First-principles data

Compound & Space group & Method & Remark & Energy of mixing from Sr2SiO4 and Sr2GeO4 in the I4/mmm structure [meV/atom] \\
\hline
ordered Sr2Si0.5Ge0.5O4 & Cmmm & DFT (LDA) & doubtful: it includes the strain energy of another functional's geometry & -1.333 \\